DFT results

formula	case	method	remark	result
NH2/NH-terminated amorphous Si3N4 (4.3 NH2/nm², 4.3 NH/nm²)	reaction [C2H3O2]* + Mo(C6H6)2 → [C2H3O2]Mo(C6H6)* + C6H6 at a full inhibitor layer of acetic acid (bound by AcOH + NH2* → C2H3O2* + NH3; 4.3 per nm²), less one molecule per cell,, 1.16 nm² cell, gas at 10 Pa	transition-state theory on HSE06-D3(BJ)//r2SCAN+rVV10	not checked against measurements; from a constrained structure, not a true saddle; its edge-sharing tetrahedra may be unusually reactive; one patch of a glass that a learned potential made; the slab has a lower form; the true top may be higher; with estimated vibrations	Ea(from adsorbed state, 250 °C) in the Arrhenius rate law 0.74 eV; log10[k(250 °C)/s⁻¹] for the adsorbed precursor state reacting 5.1
clean (110) surface of tungsten	reaction Hf(NMe2)4 → C8H23HfN4* + H* (by C-H scission; Hf(NMe2)4 = tetrakis(dimethylamido)hafnium) at a full inhibitor layer of thiophene (bound by thiophene → C4H4S*; 2.7 per nm²), less one molecule per cell,, 1.48 nm² cell, gas at 10 Pa	transition-state theory on rev-vdW-DF2//r2SCAN+rVV10	not checked against measurements; with estimated vibrations	Ea(from adsorbed state, 250 °C) in the Arrhenius rate law 0.45 eV; log10[k(250 °C)/s⁻¹] for the adsorbed precursor state reacting 4.1; decadic logarithm of the reverse reaction rate constant, k in s⁻¹, at 250 °C 3.1; log10 of the probability of reaction per gas-surface collision at 250 °C -7.0
clean (0001) surface of ruthenium	reaction Mo(NMe2)4 → C8H23MoN4* + H* (by C-H scission; Mo(NMe2)4 = tetrakis(dimethylamido)molybdenum), 1.01 nm² cell, gas at 10 Pa	transition-state theory on rev-vdW-DF2//r2SCAN+rVV10	this method missed its lab check on sticking probabilities; crowded by its periodic images	Ea(from adsorbed state, 250 °C) in the Arrhenius rate law 0.20 eV; log10[k(250 °C)/s⁻¹] for the adsorbed precursor state reacting 11.0; decadic logarithm of the reverse reaction rate constant, k in s⁻¹, at 250 °C 4.4; log10 of the probability of reaction per gas-surface collision at 250 °C 0.0
SiOCH, modeled as methylated amorphous SiO2 with 2.8 Si-CH3 and 1.4 OH per nm²	reaction Ru(tmm)(CO)3 → Ru(tmm)(CO)2* + CO (Ru(tmm)(CO)3 = tricarbonyl(trimethylenemethane)ruthenium) at a full inhibitor layer of tris(dimethylamino)(methyl)silane (bound by SiMe(NMe2)3 + H* → SiC5H15N2* + C2H7N; 0.7 per nm²), 1.45 nm² cell, gas at 10 Pa	transition-state theory on HSE06-D3(BJ)//r2SCAN+rVV10	not checked against measurements; one patch of a glass that a learned potential made; the slab may have a lower form; with estimated vibrations	Ea(from adsorbed state, 250 °C) in the Arrhenius rate law 1.92 eV; log10[k(250 °C)/s⁻¹] for the adsorbed precursor state reacting -5.4; decadic logarithm of the reverse reaction rate constant, k in s⁻¹, at 250 °C 10.2; activation energy from the local Arrhenius slope for gaseous product desorption at 250 °C 0.24 eV; log10[k_des(product) (s⁻¹)] at 250 °C 11.6; log10 of the probability of reaction per gas-surface collision at 250 °C -18.0
a-HfO2 with a surface OH coverage of 6.7 per nm²	reaction O-H* + HfCp(NMe2)3 → O-Hf(C5H5)(NMe2)2* + HNMe2 (HfCp(NMe2)3 = (cyclopentadienyl)tris(dimethylamido)hafnium) at a full inhibitor layer of acetylacetone (enol) (bound by Hacac + OH* → C5H7O2* + H2O; 3.3 per nm²), less one molecule per cell,, 1.19 nm² cell, gas at 10 Pa	transition-state theory on rev-vdW-DF2//r2SCAN+rVV10	not checked against measurements; a surface atom is drawn up, over an unknown barrier; an unconfirmed saddle; one patch of a glass that a learned potential made; with estimated vibrations	Ea(from adsorbed state, 250 °C) in the Arrhenius rate law 1.45 eV; log10[k(250 °C)/s⁻¹] for the adsorbed precursor state reacting -3.4; decadic logarithm of the reverse reaction rate constant, k in s⁻¹, at 250 °C 11.5; log10 of the probability of reaction per gas-surface collision at 250 °C -17.4